Computed values

| compound | space group | functional | result |
|---|---|---|---|
| WC-type HfS | P-6m2 | DFT-r2SCAN | average Bader volume of Hf 14.9 Å³; average Bader volume of S 19.4 Å³ |
| YMo2Ge2C | P4/mmm, No. 123 | DFT-r2SCAN | average Bader volume of Y 15.6 Å³; average Bader volume of Mo 15.2 Å³; average Bader volume of Ge 19.9 Å³; average Bader volume of C 11.7 Å³ |
| CsTl(SO4)2 | P-3 | DFT-r2SCAN | average Bader volume of Cs 36.5 Å³; average Bader volume of Tl 15.1 Å³; average Bader volume of S 3.6 Å³; average Bader volume of O 16.3 Å³ |
| Hf10AuSn7 | P-31m | DFT-r2SCAN | average Bader volume of Hf 16.8 Å³; average Bader volume of Au 24.0 Å³; average Bader volume of Sn 27.3 Å³ |
| Ba2Sr2Y2Cu6O13 | Fmm2, No. 42 | r2SCAN+U | average Bader volume of Ba 23.0 Å³; average Bader volume of Sr 17.1 Å³; average Bader volume of Y 11.8 Å³; average Bader volume of Cu 11.8 Å³; average Bader volume of O 12.9 Å³ |
| Sr2CaAg | Pnma | DFT-r2SCAN | average Bader volume of Sr 29.6 Å³; average Bader volume of Ca 37.4 Å³; average Bader volume of Ag 64.3 Å³ |
| Ca2Pt4CuSn3 | P-4m2, No. 115 | DFT-r2SCAN | average Bader volume of Ca 14.1 Å³; average Bader volume of Pt 25.7 Å³; average Bader volume of Cu 14.6 Å³; average Bader volume of Sn 20.7 Å³ |
| SrZnZr2N4 | Cmcm, No. 63 | DFT-r2SCAN | average Bader volume of Sr 16.2 Å³; average Bader volume of Zn 9.5 Å³; average Bader volume of Zr 11.1 Å³; average Bader volume of N 14.6 Å³ |
| La4IrGe2 | C2/m, No. 12 | DFT-r2SCAN | average Bader volume of La 25.1 Å³; average Bader volume of Ir 32.4 Å³; average Bader volume of Ge 32.2 Å³ |
| C13H11N7O3 | P2/c | r2SCAN+rVV10 | average Bader volume of C 8.7 Å³; average Bader volume of H 5.5 Å³; average Bader volume of O 19.0 Å³; average Bader volume of N 14.0 Å³ |
| SrLaRh2O6 | Imm2, No. 44 | DFT-r2SCAN | average Bader volume of Sr 15.2 Å³; average Bader volume of La 17.5 Å³; average Bader volume of Rh 11.1 Å³; average Bader volume of O 11.3 Å³ |
| ScCr2Al4 | I4/mmm, No. 139 | DFT-r2SCAN | average Bader volume of Sc 12.1 Å³; average Bader volume of Cr 15.5 Å³; average Bader volume of Al 17.3 Å³ |
| Ti3S4 | P63/m | DFT-r2SCAN | average Bader volume of Ti 9.4 Å³; average Bader volume of S 24.0 Å³ |
| BaLa4Al5 | P4/mmm, No. 123 | DFT-r2SCAN | average Bader volume of Ba 29.8 Å³; average Bader volume of La 25.7 Å³; average Bader volume of Al 31.9 Å³ |
| SrRhGa4 | Pmma, No. 51 | DFT-r2SCAN | average Bader volume of Sr 18.8 Å³; average Bader volume of Rh 20.4 Å³; average Bader volume of Ga 19.3 Å³ |
| Sn2B2O5 | P1, No. 1 | DFT-r2SCAN | average Bader volume of Sn 23.5 Å³; average Bader volume of B 1.3 Å³; average Bader volume of O 13.5 Å³ |